PBEsol ΔSCF on r2SCAN+rVV10 geometries run on surface-hydroxylated m-ZrO₂(1̄11) (4.5 OH_br/nm²), O atom (bonded to C) of intact adsorbed CO, coverage 0.75 × 10¹⁴ cm⁻² (remark: its lab check passed, but had no case like this; less sure, as electrons probably drifted into a level that the hole pulls down) finished: binding energy Eb of the oxygen 1s level with respect to the vacuum level of the surface without adsorbates (calibrated to one measured line) = 540.10 eV, O 1s chemical shift referenced to the substrate's own O 1s line = 5.27 eV
DD-r2SCAN run on ordered Hf₀.₅Zr₀.₅O₂ (Pc, no. 7), Ag substituting for Hf, total magnetization (μB): 0 for q = -1, 1 for q = -2 (remark: such barriers missed their lab check, and real ones can be far lower) finished: classical barrier to electron trapping by the defect in charge state -1, from configuration-coordinate curves = 1.92 eV, Marcus barrier for conduction-band electron capture by the -1 charge state = 2.36 eV
a mean-field microkinetic model on rev-vdW-DF2 (worse than guessing on published processes) run on thermal Ir ALD on Ir(211) using (MeCp)Ir(CHD) followed by CH₃OH, doses: 10 Pa for 2 s then 100 Pa for 10 s, with 5 s purges, chd: 1,3-cyclohexadiene (remark: this model missed its lab check; every site acts as a step edge in the model; the precursor already loosens a ligand as it lands; the model has no sink for the precursor's carbon, so any that stays limits growth; by-products leave only because the model's crowding weakens their binding; unlimited, CVD-like growth from an endless supply of gas, with solid C favoured; not yet steady) finished: net Ir GPC at 200 °C = 0.25 atoms/nm², net Ir GPC at 400 °C = 0.48 atoms/nm²
r2SCAN ΔSCF run on amorphous In-Ga-O with In:Ga = 1:2, In atom (with a share of the trapped electrons; neighbours O at 2.16, 2.20, 2.22 and 2.22 Å; nearest metal In at 2.87 Å; 2.96 Å from the defect) at an O vacancy holding one H (charge -1; as H on metal; the missing O was bonded to 1 In and 2 Ga; nearest metals Ga at 1.8 Å, In at 2.1 Å, Ga at 2.4 Å, In at 3.0 Å and Ga at 3.6 Å) (remark: not checked against measurements; a learned potential made the glass; it may ionize in a larger cell; metals trap two of the electrons, and in HSE06 such forms are almost never as stable as charge +1; without the cell's charged background, about 0.2 eV higher per unit of positive charge) finished: core-electron binding energy shift ΔCEBE of In 3d from the In mean in the defect-free film = -0.50 eV
r2SCAN ΔSCF run on InGaZnO₄ (amorphous, low density, 5.53 g/cm³), O atom (of a hydroxyl; neighbours Zn at 1.96 Å (which has 5 O), Ga at 2.10 Å (5 O), Zn at 2.40 Å (5 O); H at 0.973 Å; 0.97 Å from the defect) at interstitial H (charge +1; as a hydroxyl; nearest metals Zn at 2.4 Å, Ga at 2.7 Å, Zn at 2.8 Å, Ga at 2.8 Å and Zn at 2.9 Å) (remark: a learned potential made the glass; without the cell's charged background, about 0.2 eV higher per unit of positive charge) finished: core-electron binding energy shift ΔCEBE of O 1s from the O mean in the defect-free film = 0.91 eV
HSE06 run on missing aluminum atom near the interface of Al₀.₂₅Ga₀.₇₅N coherently grown on GaN(0001), 1.0-Å depth in Al₀.₂₅Ga₀.₇₅N relative to interface 2, where Al₀.₂₅Ga₀.₇₅N meets the (0001̄) N-face of GaN, 4 bonds to N (remark: one site in one model; the defect moves or rebonds away from this site; this method missed its lab check) finished: thermodynamic charge transition level ε(+4/+3) referenced to the GaN valence band maximum = 0.03 eV, conduction band minimum of GaN minus the (+4/+3) charge transition level = 3.18 eV, thermodynamic charge transition level ε(+4/+3) referenced to the Al₀.₂₅Ga₀.₇₅N valence band maximum = 0.25 eV, conduction band minimum of Al₀.₂₅Ga₀.₇₅N minus the (+4/+3) charge transition level = 3.46 eV, thermodynamic charge transition level ε(+3/0) referenced to the GaN valence band maximum = 0.85 eV, conduction band minimum of GaN minus the (+3/0) charge transition level = 2.36 eV
harmonic transition-state theory on rev-vdW-DF2 run on the reaction SiH3CH3* → SiH2CH3* + H* on Si-terminated CoSi2(111) precovered with 16.1 Si per nm², 1.12 nm² cell (remark: this method missed its lab check on clean surfaces' barriers) finished: log₁₀ of the forward rate constant kf (s⁻¹) at 200 °C = 6.0, log₁₀ of the forward rate constant kf (s⁻¹) at 300 °C = 7.0, log₁₀ of the forward rate constant kf (s⁻¹) at 400 °C = 7.7, log10 kb (s⁻¹ per site, unit coverages) at 300 °C = 0.1, reactive sticking coefficient at 300 °C (log10) = -5.6
HSE06 at r2SCAN's lattice run on wurtzite AlN (P63mc), interstitial N next to interstitial N, charge +2, Cs symmetry finished: nitrogen–nitrogen bond distance (shortest in the defect centre) = 1.257 angstrom
PBEsol run on Mg-Sn codoped zincblende GaN with 12.5% and 12.5% of the cations replaced, respectively, fully relaxed, single Ga₃₆Mg₆Sn₆N₄₈ SQS (remark: not checked against measurements) finished: ΔE vs. wurtzite (B4) = -3.0 meV per formula unit
PBEsol ΔSCF on HSE06 geometries run on SiO2 on the polar faces of GaN, added S atom (bonded to 3 Ga at 2.22 to 2.25 Å; 0.4 Å into the GaN from the interface at the N face (000-1) of GaN) at an N dangling bond (backed by three Ga) with S in place of the N (charge 0; 0.4 Å into the GaN from the interface at the N face (000-1) of GaN) in a stack (remark: atoms' shifts narrowly missed their lab check; one small model of the interface) finished: S 2p3/2 BE referenced to the GaN VBM (calibrated to a single experimental peak) = 160.96 eV
rev-vdW-DF2 run on bare MgO(100), ordered monolayer of the alcohol C18H38O (R-OH → RO* + H*, R = octadecyl, H* on a surface anion), 3.25 molecules per nm², 2 per cell (remark: this kind of calculation missed its lab check; such changes were mostly too negative; protons moved, so the layer isn't quite the equation's product) finished: change in work function after coating, taken as the vacuum-level step with band bending neglected = 0.01 eV
rev-vdW-DF2 run on gaseous Fe(C5H4tBu)(P5), from the crystal with space group Pnma, 12 formula units per primitive cell finished: dipole moment magnitude = 3.74 D, average length of the Fe–P bonds = 2.368 angstrom, average length of the Fe–C bonds = 2.079 angstrom
r2SCAN+rVV10//rev-vdW-DF2 run on an adlayer of acac on Al/Cu-terminated η2-CuAl(001) (axes b < c < a), 1.23 nm² cell, acac: acetylacetonate (remark: not checked against measurements; the surface itself rearranges; at best metastable in rev-vdW-DF2; the program warned about an electronic state; may be far too high, as forms that rebuild the surface were set aside) finished: adlayer formation energy per adsorbate at 4.9 nm⁻², from CH₄(g), H₂O(g) and H₂(g) = 5.03 eV
HSE06-D3(BJ) on r2SCAN+rVV10 geometries run on bilayer of GaSe-type Ga2SSe (S-Ga-Ga-Se from the bottom) midway between AbbA BaaB and AbbA CbbC stacking, anion positions in capital letters, lowest atomic plane first (remark: not checked against measurements) finished: dipole potential step (upper vacuum relative to lower vacuum) = 428.2 mV
r2SCAN run on polar o-Hf₀.₅Zr₀.₅O₂ with 6.25% of the cations replaced by Er and 1.56% of the O sites left vacant as compensation, film constrained in plane to the (001) net of the polar phase, biaxially strained by -2%, own lowest-energy orientation, alloy modeled by one Hf₁₅Zr₁₅Er₂O₆₃ SQS (remark: not checked against measurements) finished: film energy relative to the polar orthorhombic phase (Pca2_1) film = -23.4 meV per formula unit
LAK on r2SCAN geometries run on non-crystalline Ga₂O₃, O atom (neighbours Ga at 1.88 Å (which has 4 O), Ga at 1.90 Å (4 O), Ga at 1.94 Å (4 O); 2.56 Å from the defect) at an O vacancy (charge 0; the missing O was bonded to 3 Ga; nearest metals Ga at 1.4 Å, Ga at 1.8 Å, Ga at 2.2 Å, Ga at 2.8 Å and Ga at 3.0 Å) (remark: such values missed their lab check; a learned potential made the glass) finished: ¹⁷O NMR quadrupolar coupling parameter C_Q = 6.10 MHz, quadrupolar asymmetry = 0.15
LAK with a full core hole on r2SCAN geometries run on amorphous oxide with a metal composition of In:Ga:Zn = 2:3:1, random O atom, free of defects (remark: such values missed their lab check; a learned potential made the glass) finished: mean O K-edge NEXAFS onset of the 4 sites having 3 Ga as bonded neighbours (threshold of 0.25 Mb, spectra broadened by 1 eV and calibrated to the experimental peak of ZnO) = 533.07 eV, mean O K-edge onset energy of the 9 sites coordinated by 2 In and 1 Ga (at a cross section of 0.25 Mb, 1 eV broadening, aligned to the experimental ZnO peak) = 531.86 eV, mean O K-edge onset energy of the 3 sites coordinated by 2 In and 2 Ga (at a cross section of 0.25 Mb, 1 eV broadening, aligned to the experimental ZnO peak) = 532.27 eV, photon energy at which the O K-edge absorption cross-section rises to 0.25 Mb (mean of the 6 sites where the absorber is bonded to 2 In, 1 Ga and 1 Zn, 1 eV broadening, calibrated on the experimental ZnO peak) = 531.93 eV, mean O K-edge onset energy of the 13 sites coordinated by 1 In and 2 Ga (at a cross section of 0.25 Mb, 1 eV broadening, aligned to the experimental ZnO peak) = 532.30 eV, photon energy at which the O K-edge absorption cross-section rises to 0.25 Mb (mean of the 4 sites where the absorber is bonded to 1 In, 2 Ga and 1 Zn, 1 eV broadening, calibrated on the experimental ZnO peak) = 532.57 eV
r2SCAN run on amorphous oxide with a metal composition of In:Ga:Zn = 3:1:2, In atom (bonded to 6 O; 2.49 Å from the defect) at interstitial H (charge +1; as a hydroxyl; nearest metals In at 2.5 Å, Ga at 2.5 Å, In at 2.6 Å, In at 2.7 Å and Zn at 2.8 Å) (remark: not checked against measurements; a learned potential made the glass; without the cell's charged background, about 0.2 eV higher per unit of positive charge; with the core hole its sign may differ) finished: In 1s binding energy shift without final-state effects, relative to the In average in the defect-free film = 0.15 eV, defect-induced initial-state shift in the In 1s binding energy of the same atom = 0.09 eV
r2SCAN-D4/SMD//B3LYP-D4 run on the aqueous cleavage of the Ge-O bond of GeH(GeH3)2-OH (a cluster model of germanium) by F⁻, 3 further explicit waters, etchant at 1 mol/L, associative path (remark: this method missed its lab check) finished: free energy of the adduct intermediate relative to the isolated reactants at 25 °C = 45.8 kJ/mol, free energy of the second transition state (Ge–O bond breaking and 2 hydrogen transfers) with respect to the isolated reactants at 25 °C = 76.1 kJ/mol, Gibbs free energy change from the separated reactants to the product complex at 25 °C = 73.5 kJ/mol
rev-vdW-DF2 run on gaseous Dy(C11H24N3)(C5H5)2 (C11H24N3 has SMILES CC(C)[N-]C(=NC(C)(C)C)NC(C)C), from the crystal with space group Pbca, 8 formula units per primitive cell finished: dipole moment magnitude = 4.05 D, average length of the Dy–N bonds = 2.318 angstrom, average length of the Dy–C bonds = 2.667 angstrom
r2SCAN run on amorphous In-Ga-Zn oxide (In:Ga:Zn = 1:4:1), In atom (with a share of the trapped electrons; neighbours O at 2.08, 2.11, 2.26 and 2.34 Å; nearest metal Ga at 2.62 Å; 5.64 Å from the defect) at interstitial H (charge -1; as a hydroxyl; nearest metals Zn at 2.4 Å, Ga at 2.4 Å, Ga at 2.4 Å, Ga at 2.5 Å and Ga at 2.7 Å) (remark: such values missed their lab check, which had only other elements; a learned potential made the glass; metals trap two of the electrons, and in HSE06 such forms are almost never as stable as charge +1; includes a lasting rearrangement of the glass) finished: ¹¹⁵In nuclear quadrupole coupling constant (C_Q) = -316 MHz, quadrupolar asymmetry = 0.80
rev-vdW-DF2 run on reaction Mo(C6H6)2* → Mo(cyclo[CCHCHCHCHCH])(C6H6)* + H* on Si-terminated tetragonal MoSi2(112) precovered with 6.1 Cl per nm², surface cell area 1.65 nm² (remark: this method missed its lab check on clean surfaces' barriers; the surface itself rearranges; the layer rearranges into a higher form than its reference, and a lower one may exist; the search may have missed a lower arrangement of the layer; may include a further rebuilding of the surface; any barrier to entering the layer is left out; only an estimate, as no saddle converged) finished: transition-state energy relative to the gas-phase reactant = 0.01 eV
RPBE run on a single Cu adatom on Al(111) under 1.5% of biaxial compression (remark: the same calculation in r2SCAN+rVV10 missed its lab check on metal adatoms) finished: adatom adsorption energy, E_ads = E(slab+atom) − E(slab) − E(atom) = -2.430 eV
rev-vdW-DF2 run on HI adsorbed on Al/Cu-terminated θ-CuAl2(101) (remark: some starts fell apart, so it may be short-lived) finished: change in zero-point vibrational energy (ZPVE) upon adsorption = 0.02 eV, net Bader charge of the adsorbate = -0.06 e, ΔΦ upon adsorption (1 adsorbate per 1.41 nm²) = -0.14 eV, highest harmonic wavenumber of the adsorbate = 2052 cm^-1
HSE06 run on monoclinic hafnium oxide, vacancy–H defect pair (V(O)–Hᵢ), O site in a shell of 4 Hf, mean radius 2.20 Å, charge states -1 and -2 with net moments of 0 μB and 1 μB respectively (remark: the host also self-traps holes; such values missed their lab check) finished: emission linewidth at 0 K for hole capture by the -2 charge state = 0.47 eV
PBEsol run on orthorhombic zirconium disilicide (ZrSi₂) (Cmcm, no. 63), randomly placed Cl atoms on Si sites, concentration 9% on the silicon sublattice, 5.9 per 100 sites overall finished: typical spacing from one chlorine atom to the closest other chlorine atom = 3.96 angstrom, typical interatomic distance from chlorine to the closest zirconium atom = 2.64 angstrom, typical interatomic distance from chlorine to the closest silicon atom = 2.79 angstrom, typical spacing from one zirconium atom to the closest other zirconium atom = 3.58 angstrom, typical interatomic distance from zirconium to the closest silicon atom = 2.69 angstrom, typical spacing from one silicon atom to the closest other silicon atom = 2.43 angstrom
r2SCAN run on cubic ordered Ga₀.₈₇₅Al₀.₁₂₅As (F4̄3m, no. 216), Mn substituting for Al, atomically ordered alloy finished: net atomic charge of Mn from Bader analysis, defect charge state 0 = 0.94 e, net atomic charge of Mn from Bader analysis, defect charge state -1 = 0.94 e
PBEsol on r2SCAN geometries run on TiSi2 (Cmcm), Ag migration by the vacancy mechanism, on Si's site, paired with a vacancy of Si, axes a < c < b (remark: not checked against measurements; activation energies built on it missed their lab check) finished: Em along [100] = 0.72 eV, in-plane (010) migration barrier, upper bound = 0.72 eV, upper-bound activation energy for migration in three dimensions = 2.22 eV, highest transition-state energy among the impurity hops, referenced to the ground-state impurity–vacancy complex = 0.72 eV
HSE06 run on cubic gallium arsenide, Mg–Te defect pair (Mg(Ga)–Te(As)), most favourable atomic arrangement for each defect charge finished: V_rel (q = 0) = 18.6 Å^3, slope of the defect formation energy versus biaxial strain in the (001) plane (tensile positive) for charge state 0 = -96 meV/%, dE_f/dε for uniaxial stress ∥ [110] (ε > 0 in tension, q = 0, min. over orientations) = -54 meV/%, highest slope of formation energy vs. tensile strain among defect orientations, uniaxial stress along [110], charge 0 = -40 meV/%
HSE06 on r2SCAN+rVV10 geometries run on monoclinic (P21/c) Hf0.25Zr0.75O2 with Ga on 12.5% of the cation sites and compensating vacancies on 3.12% of the O sites, stress-free, one quasi-random Zr21Hf7Ga4O62 cell (remark: not checked against measurements) finished: computed band gap (counting any defect levels) = 5.32 eV
r2SCAN run on cubic rhodium silicide (RhSi) (P2₁3, no. 198), B20 structure, relaxed tension in the [111] direction finished: d(Rh–Si) of the most stretched bond at tensile strain ε = 0% = 2.527 angstrom, d(Rh–Si) of the most stretched bond at tensile strain ε = 1% = 2.536 angstrom, d(Rh–Si) of the most stretched bond at tensile strain ε = 2.5% = 2.552 angstrom, d(Rh–Si) of the most stretched bond at tensile strain ε = 5% = 2.580 angstrom, d(Rh–Si) of the most stretched bond at tensile strain ε = 7.5% = 2.621 angstrom, d(Rh–Si) of the most stretched bond at tensile strain ε = 10% = 2.687 angstrom
RPBE run on tetragonal tin (Sn) (I4₁/amd, no. 141), β-tin type, [001] shear on (110), remaining stresses relaxed to zero (remark: so low a stress is rough, and there may be a later peak; past the first instability in r2SCAN) finished: τ_true(γ = 8.8%) = 1.24 GPa, τ_true(γ = 10.5%) = 1.30 GPa, τ_true(γ = 11.4%) = 1.28 GPa, τ_true(γ = 12.2%) = 1.25 GPa, τ_true(γ = 14%) = 1.11 GPa